First-principles data

PET-OMat-S (machine-learned potential) gives NaGeSb (space group P63mc) (+2% biaxial strain in the (0001) plane) an E(ε) − E(0) of 4.703 meV/atom and an average in-plane normal stress (+ tensile, − compressive) of 1.279 GPa. r2SCAN meta-GGA predicts that cadmium cyanamide (space group R-3m) (+1.5% biaxial strain in the (11-20) plane) has an E(ε) − E(0) of 3.413 meV/atom and an average in-plane normal stress (+ tensile, − compressive) of 2.865 GPa. GGA-PBEsol predicts that wurtzite gallium phosphide (space group P63mc) (+1.6% uniaxial strain along [11-20], other dimensions held) has an E(ε) − E(0) of 2.172 meV/atom and a stress along the uniaxial loading direction (positive for tension) of 2.478 GPa. GGA-PBEsol gives chalcopyrite silver gallium selenide (+0.8% uniaxial strain along [110]) an E(ε) − E(0) of 0.274 meV/atom and a stress along the uniaxial loading direction (positive for tension) of 0.452 GPa. PET-OMat-S+D3(BJ) (machine-learned potential) gives Ba2Er2O5 (space group C2/m) (+2.25% biaxial strain in the (010) plane, other dimensions held) an E(ε) − E(0) of 11.03 meV/atom and an average in-plane normal stress (+ tensile, − compressive) of 4.324 GPa. DFT-LDA gives 4H-zinc sulfide (space group P63mc) (+2.4% uniaxial strain along [11-20]) an E(ε) − E(0) of 3.211 meV/atom and a stress along the uniaxial loading direction (positive for tension) of 2.239 GPa. PBEsol+D3(BJ) gives HgTe (space group P42/mnm) (+1.5% biaxial strain in the (001) plane) an E(ε) − E(0) of 2.423 meV/atom and an average in-plane normal stress (+ tensile, − compressive) of 0.754 GPa. BEEF-vdW gives zirconium diselenide (space group R-3m) (+0.75% biaxial strain in the (0001) plane) an E(ε) − E(0) of 1.059 meV/atom and an average in-plane normal stress (+ tensile, − compressive) of 0.814 GPa. GGA-PBEsol gives B2NP (space group P-4m2) (+1% biaxial strain in the (001) plane) an E(ε) − E(0) of 2.518 meV/atom and an average in-plane normal stress (+ tensile, − compressive) of 4.823 GPa. GGA-PBEsol predicts that calcium metaniobate (space group C2/m) (-1% biaxial strain in the (001) plane) has an E(ε) − E(0) of 1.835 meV/atom and an average in-plane normal stress (+ tensile, − compressive) of -2.149 GPa. r2SCAN meta-GGA gives MgZn2SeTe2 (space group P3m1) (+3.6% uniaxial strain along [0001]) an E(ε) − E(0) of 8.543 meV/atom and a stress along the uniaxial loading direction (positive for tension) of 2.760 GPa. r2SCAN meta-GGA gives HgZn3Se2Te2 (space group R3m) (-1% uniaxial strain along [1-100]) an E(ε) − E(0) of 0.483 meV/atom and a stress along the uniaxial loading direction (positive for tension) of -0.561 GPa. r2SCAN meta-GGA gives Ga3AlNAs3 (space group Pm) (-0.5% biaxial strain in the (001) plane) an E(ε) − E(0) of 0.572 meV/atom and an average in-plane normal stress (+ tensile, − compressive) of -0.968 GPa. rVV10 gives tin selenide (space group P3m1) (+2.4% biaxial strain in the (0001) plane, other dimensions held) (remark: doubtful: it relaxed to a cell whose proportions differ from the given one's by over 8%) an E(ε) − E(0) of 6.228 meV/atom and an average in-plane normal stress (+ tensile, − compressive) of 1.390 GPa. MACE-MPA-0 (machine-learned potential) predicts that cubic niobium-tin (-1% uniaxial strain along [111]) has an E(ε) − E(0) of 1.001 meV/atom and a stress along the uniaxial loading direction (positive for tension) of -1.698 GPa. PET-OMAD-S (machine-learned potential) gives hexagonal cadmium sulfide (-0.75% uniaxial strain along [1-100]) an E(ε) − E(0) of 0.205 meV/atom and a stress along the uniaxial loading direction (positive for tension) of -0.350 GPa. r2SCAN meta-GGA predicts that Rb2Sc2F4Br3Cl (space group I4mm) (-3% biaxial strain in the (001) plane) has an E(ε) − E(0) of 19.69 meV/atom and an average in-plane normal stress (+ tensile, − compressive) of -4.520 GPa. vdW-DF3-opt2 gives Hg2Zn4S3Se3 (space group P3m1) (+2% uniaxial strain along [0001]) an E(ε) − E(0) of 2.293 meV/atom and a stress along the uniaxial loading direction (positive for tension) of 1.754 GPa. optB88-vdW predicts that ordered HgS0.25Se0.25Te0.5 (space group I-42m) (-2.4% uniaxial strain along [110]) has an E(ε) − E(0) of 1.904 meV/atom and a stress along the uniaxial loading direction (positive for tension) of -0.756 GPa. GGA-PBEsol predicts that wurtzite-stannite MgCu2SiSe4 (+4.5% shear strain between [010] and [100]) has an E(ε) − E(0) of 2.947 meV/atom and a τ_shear of 0.974 GPa. PET-OMat-S (machine-learned potential) gives ZrMo2SiC4 (space group P3m1) (+0.5% biaxial strain in the (10-10) plane) an E(ε) − E(0) of 0.500 meV/atom and an average in-plane normal stress (+ tensile, − compressive) of 1.272 GPa. r2SCAN+D3(BJ) predicts that zinc-blende beryllium sulfide (space group F-43m) (+2% biaxial strain in the (111) plane, other dimensions held) has an E(ε) − E(0) of 8.300 meV/atom and an average in-plane normal stress (+ tensile, − compressive) of 4.811 GPa. DFT-LDA gives GeSi2 (space group Imma) (-1% uniaxial strain along [010]) an E(ε) − E(0) of 1.007 meV/atom and a stress along the uniaxial loading direction (positive for tension) of -1.570 GPa. SevenNet-l3i5 (machine-learned potential) gives AlB2P2As (space group I-4m2) (-1% biaxial strain in the (001) plane) an E(ε) − E(0) of 1.872 meV/atom and an average in-plane normal stress (+ tensile, − compressive) of -2.039 GPa.